Simulation summary

delafossite CuInO2 (R-3m) was studied in the study of doping limits (r2SCAN, against HSE06's band edges), where its p-type doping limit above the VBM equals -0.41 eV. Within the study of doping limits (r2SCAN+rVV10, against HSE06's band edges), BiScSe3 (Pnma) is found to have a p-type doping limit above the VBM of -0.06 eV, an n-type doping limit below the conduction band minimum of 0.08 eV and a larger of the doping-limit offsets EC − E_lim(n) and E_lim(p) − EV of 0.08 eV. Within the study of doping limits (r2SCAN, against HSE06's band edges), MgB7 (Imma) is found to have a p-type doping limit above the VBM of -0.03 eV and an n-type doping limit below the conduction band minimum of 0.26 eV. CdIn4As4Se (Pmn2_1) was studied in the study of doping limits (r2SCAN, against HSE06's band edges), where its p-type doping limit above the VBM equals 0.04 eV and its n-type doping limit below the conduction band minimum equals -0.932 eV. K2CdGeTe4 (I-42m) was studied in the study of doping limits (r2SCAN, against HSE06's band edges), where its p-type doping limit above the VBM equals 0.25 eV and its n-type doping limit below the conduction band minimum equals -0.09 eV. Within the study of doping limits (r2SCAN, against HSE06's band edges), Ag2BeSiSe4 (I-4) is found to have a p-type doping limit above the VBM of 0.04 eV, an n-type doping limit below the conduction band minimum of 1.15 eV and a larger of the doping-limit offsets EC − E_lim(n) and E_lim(p) − EV of 1.15 eV. Within the study of doping limits (r2SCAN+rVV10, against HSE06's band edges), CuMg2AlTe4 (I-42m) is found to have a p-type doping limit above the VBM of 0.57 eV and an n-type doping limit below the conduction band minimum of 1.233 eV. Within the study of doping limits (r2SCAN+rVV10, against HSE06's band edges), YSb3Te6 (R-3m) is found to have a p-type doping limit above the VBM of 0.06 eV and an n-type doping limit below the conduction band minimum of 0.31 eV. Within the study of doping limits (r2SCAN+rVV10, against HSE06's band edges), Hg3BeTe4 (I-42m) is found to have a p-type doping limit above the VBM of -0.53 eV, an n-type doping limit below the conduction band minimum of 0.07 eV and a min(n-type doping limit below CBM, p-type doping limit above VBM) of -0.53 eV. Within the study of doping limits (r2SCAN+rVV10, against HSE06's band edges), Ag2HgGeTe4 (I-42m) is found to have a p-type doping limit above the VBM of -0.01 eV and an n-type doping limit below the conduction band minimum of -0.067 eV. Within the study of doping limits (r2SCAN, against HSE06's band edges), Sb6O8Se (R-3) is found to have a p-type doping limit above the VBM of 1.15 eV. CuGePS (Pca2_1) was studied in the study of doping limits (r2SCAN, against HSE06's band edges), where its p-type doping limit above the VBM equals -0.52 eV and its n-type doping limit below the conduction band minimum equals 0.152 eV. Within the study of doping limits (r2SCAN+rVV10, against HSE06's band edges), ZnIn2GeN4 (Pmn2_1) is found to have a p-type doping limit above the VBM of 1.34 eV and an n-type doping limit below the conduction band minimum of -1.18 eV. monoclinic As2Se3 (P2_1/c) was studied in the study of doping limits (r2SCAN+rVV10, against HSE06's band edges), where its p-type doping limit above the VBM equals -0.08 eV and its n-type doping limit below the conduction band minimum equals 0.23 eV. Within the study of doping limits (r2SCAN, against HSE06's band edges), chalcopyrite AgAlS2 is found to have a p-type doping limit above the VBM of -0.04 eV, an n-type doping limit below the conduction band minimum of 1.14 eV and a larger of the doping-limit offsets EC − E_lim(n) and E_lim(p) − EV of 1.14 eV. Sr2ZnP2 (Ibam) was studied in the study of doping limits (r2SCAN, against HSE06's band edges), where its p-type doping limit above the VBM equals -0.09 eV and its n-type doping limit below the conduction band minimum equals 0.28 eV. Within the study of doping limits (r2SCAN+rVV10, against HSE06's band edges), Cu2ZnGeTeSe3 (Cm) is found to have a p-type doping limit above the VBM of -0.17 eV and an n-type doping limit below the conduction band minimum of 0.42 eV. MgZnS2 (I-42d) was studied in the study of doping limits (r2SCAN, against HSE06's band edges), where its p-type doping limit above the VBM equals 0.15 eV and its n-type doping limit below the conduction band minimum equals 0.163 eV. Within the study of doping limits (r2SCAN+rVV10, against HSE06's band edges), AgZn2InTe4 (I-4) is found to have a p-type doping limit above the VBM of 0.25 eV and an n-type doping limit below the conduction band minimum of 0.334 eV. Within the study of doping limits (r2SCAN, against HSE06's band edges), Ba2O(SO4) (P21/c) is found to have a p-type doping limit above the VBM of 0.54 eV. Mg3In2S6 (C2/m) was studied in the study of doping limits (r2SCAN, against HSE06's band edges), where its p-type doping limit above the VBM equals 1.21 eV and its n-type doping limit below the conduction band minimum equals 0.35 eV. PbNb2O6 (C2/m) was studied in the study of doping limits (r2SCAN, against HSE06's band edges), where its p-type doping limit above the VBM equals 0.98 eV and its n-type doping limit below the conduction band minimum equals 0.46 eV. CaSn4Te5 (R-3m) was studied in the study of doping limits (r2SCAN, against HSE06's band edges), where its p-type doping limit above the VBM equals -0.71 eV and its n-type doping limit below the conduction band minimum equals 0.71 eV. Lu4Ti3O12 (P-1) was studied in the study of doping limits (r2SCAN, against HSE06's band edges), where its p-type doping limit above the VBM equals 1.75 eV and its n-type doping limit below the conduction band minimum equals 0.33 eV.